DFT results

* wurtzite GaN [P63mc], Al on Ga's site next to interstitial N, charge +2, spin 1/2, about C1 symmetry, nucleus: Ga with 4 N at 1.94 to 1.96 Å, 3.95 Å from the atom with the most spin: r²SCAN on HSE06 geometries (remark: the isotropic part lacks core polarization; in a test radical the isotropic part was over 25% off the all-electron value) isotropic ⁶⁹Ga hyperfine coupling a -7.74 MHz, axial ⁶⁹Ga hyperfine coupling b (A∥ = a + 2b) 0.54 MHz